According to DFT (r2SCAN), half-Heusler TiPdSn (F-43m) has a bulk modulus of 132 GPa.
At the DFT (r2SCAN) level, Y$_3$Co$_8$Sn$_4$ (P6$_3$mc) shows a bulk modulus of 111 GPa.
According to r²SCAN+U, CuPO$_4$ (C2/c) has a bulk modulus of 38 GPa.
According to DFT (r2SCAN), K$_3$Ta$_2$O$_7$ (I4/mmm) has a bulk modulus of 106 GPa.